| formula | system | theory | remark | E − E_rutile [meV per formula unit] |
|---|---|---|---|---|
| α-PbO2-type TiO2 with 2 La for Ti and 1 W for Ti in 16 formula units | lowest arrangement found, stress-free | LDA | the same calculation in r2SCAN+rVV10 missed its lab check; the rutile cell is partly reconstructed; the rutile cell can't hold a distortion that may lower it; the α-PbO2-type cell is partly reconstructed; these methods wrongly put other TiO2 phases below rutile; the α-PbO2-type cell's phonons weren't tested | -115.3 |
| α-PbO2-type (TiO2)_16 cell with Y occupying 1 and Sb occupying 1 of the Ti positions | most stable of the configurations tested, unstressed | HSE06 on r²SCAN+rVV10 geometries | the same calculation in r2SCAN+rVV10 missed its lab check; the rutile cell can't hold a distortion that may lower it; these methods wrongly put other TiO2 phases below rutile; the α-PbO2-type cell's phonons weren't tested | -28.8 |
| anatase TiO2 with 1 Lu for Ti and 1 F for O in 16 formula units | lowest arrangement found, stress-free | HSE06 on r²SCAN+rVV10 geometries | the same calculation in r2SCAN+rVV10 missed its lab check; the rutile cell can't hold a distortion that may lower it; these methods wrongly put other TiO2 phases below rutile | -88.3 |
| α-PbO2-type (TiO2)_16 cell with Er occupying 1 and Ta occupying 1 of the Ti positions | most stable of the configurations tested, unstressed | r²SCAN+rVV10 | this method missed its lab check; the rutile cell can't hold a distortion that may lower it; these methods wrongly put other TiO2 phases below rutile; the α-PbO2-type cell's phonons weren't tested | -49.3 |
| α-PbO2-type (TiO2)_16 cell with Ta occupying 3 and Li occupying 1 of the Ti positions | most stable of the configurations tested, unstressed | LDA | the same calculation in r2SCAN+rVV10 missed its lab check; the rutile cell can't hold a distortion that may lower it; these methods wrongly put other TiO2 phases below rutile; the α-PbO2-type cell's phonons weren't tested | -20.7 |
| anatase TiO2 with 3 B for Ti and 1 interstitial B in 12 formula units | lowest arrangement found, stress-free | r²SCAN+rVV10 | this method missed its lab check; the rutile cell is partly reconstructed; the rutile cell can't hold a distortion that may lower it; these methods wrongly put other TiO2 phases below rutile | 58.1 |
| α-PbO2-type (TiO2)_12 cell with Zn occupying 4 and Ta occupying 8 of the Ti positions | most stable of the configurations tested, unstressed | r²SCAN+rVV10 | this method missed its lab check; these methods wrongly put other TiO2 phases below rutile; the α-PbO2-type cell's phonons weren't tested | 20.3 |
| anatase-type TiO2 with Ti-site co-doping by 1 In and 1 V per 16 formula units | most stable of the configurations tested, unstressed | LDA | the same calculation in r2SCAN+rVV10 missed its lab check; these methods wrongly put other TiO2 phases below rutile | -9.7 |
| anatase-type TiO2 with Ti-site co-doping by 1 Bi and 1 Ta per 16 formula units | most stable of the configurations tested, unstressed | LDA | the same calculation in r2SCAN+rVV10 missed its lab check; the rutile cell can't hold a distortion that may lower it; these methods wrongly put other TiO2 phases below rutile | -7.7 |